Within harmonic transition-state theory on rev-vdW-DF2, the reaction Ru(acac)2(CO)2* → Ru(CH3C(O)CC(CH3)O)(acac)(CO)2* + H* on Al-terminated RuAl(100) (acac: acetylacetonate) (remark: this method missed its lab check on barriers) is found to have a log10 of the forward rate constant in s⁻¹ at 200 °C of 6.2, a log10 of the forward rate constant in s⁻¹ at 300 °C of 7.4, a log10 of the forward rate constant in s⁻¹ at 400 °C of 8.4 and a log10 of the reactive sticking coefficient at 300 °C of 0.0. the dissociation of adsorbed CH3CH2CH3 into adsorbed CH3CH2CH2 and H on Ru(10-11) was studied in harmonic transition-state theory on RPBE//rev-vdW-DF2 (remark: the reactant is unbound in this method, so this means little), where its log10 of the forward rate constant in s⁻¹ at 200 °C equals 5.1, its log10 of the forward rate constant in s⁻¹ at 300 °C equals 6.3 and its log10 of the forward rate constant in s⁻¹ at 400 °C equals 7.1. Within harmonic transition-state theory on optB88-vdW//rev-vdW-DF2, Me-amd loss from adsorbed Al(Me-amd)Cl2, giving AlCl2* + Me-amd*, on Al/Ni-terminated NiAl(110) (Me-amd: N,N'-dimethylacetamidinate) (remark: the same calculation in rev-vdW-DF2 missed its lab check on barriers) is found to have a log10 of the forward rate constant in s⁻¹ at 200 °C of 7.7, a log10 of the forward rate constant in s⁻¹ at 300 °C of 8.4, a log10 of the forward rate constant in s⁻¹ at 400 °C of 9.0, a log10(k_rev/s⁻¹) at 300 °C, per site at unit coverages of 11.5 and a log10 of the reactive sticking coefficient at 300 °C of 0.0. the surface reaction cyclo[CH(O)CHCHCHCHCH](ads) → cyclo[CCHCH(O)CHCHCH](ads) + H(ads) on Ir(111) was studied in harmonic transition-state theory on optB88-vdW//rev-vdW-DF2 (remark: the same calculation in rev-vdW-DF2 missed its lab check on barriers), where its log10 of the forward rate constant in s⁻¹ at 200 °C equals 3.4, its log10 of the forward rate constant in s⁻¹ at 300 °C equals 5.2, its log10 of the forward rate constant in s⁻¹ at 400 °C equals 6.4 and its log10(k_rev/s⁻¹) at 300 °C, per site at unit coverages equals 8.8. Within harmonic transition-state theory on RPBE//rev-vdW-DF2, dissociation of adsorbed SiHCl3 into SiCl3* and H* on Si-terminated NbSi2(10-12) (remark: the saddle is mainly another motion than the bond's breaking; the reactant is unbound in this method, so this means little) is found to have a log10 of the forward rate constant in s⁻¹ at 200 °C of 7.7, a log10 of the forward rate constant in s⁻¹ at 300 °C of 8.4 and a log10 of the forward rate constant in s⁻¹ at 400 °C of 8.9. the dissociation of adsorbed SiCl3I into adsorbed SiCl3 and I on the Ni/Si-terminated NiSi(111) surface was studied in harmonic transition-state theory on optB88-vdW//rev-vdW-DF2 (remark: the same calculation in rev-vdW-DF2 missed its lab check on barriers), where its log10 of the forward rate constant in s⁻¹ at 200 °C equals 7.8, its log10 of the forward rate constant in s⁻¹ at 300 °C equals 8.6, its log10 of the forward rate constant in s⁻¹ at 400 °C equals 9.2, its log10(k_rev/s⁻¹) at 300 °C, per site at unit coverages equals -5.8 and its log10 of the reactive sticking coefficient at 300 °C equals -2.6. Within harmonic transition-state theory on r2SCAN+rVV10//rev-vdW-DF2, the dissociation of adsorbed SiClCH3 into adsorbed SiCH3 and Cl on Ni(111) (remark: the same calculation in rev-vdW-DF2 missed its lab check on barriers) is found to have a log10 of the forward rate constant in s⁻¹ at 200 °C of 11.2, a log10 of the forward rate constant in s⁻¹ at 300 °C of 11.4, a log10 of the forward rate constant in s⁻¹ at 400 °C of 11.6 and a log10(k_rev/s⁻¹) at 300 °C, per site at unit coverages of 6.4. Within harmonic transition-state theory on rev-vdW-DF2, the splitting of surface-bound SiClCH3 into surface-bound CH3 and SiCl on the Si-terminated (210) face of TiSi (b shortest, a longest) (remark: this method missed its lab check on barriers) is found to have a log10 of the forward rate constant in s⁻¹ at 200 °C of 0.5, a log10 of the forward rate constant in s⁻¹ at 300 °C of 2.7, a log10 of the forward rate constant in s⁻¹ at 400 °C of 4.2 and a log10(k_rev/s⁻¹) at 300 °C, per site at unit coverages of 8.9.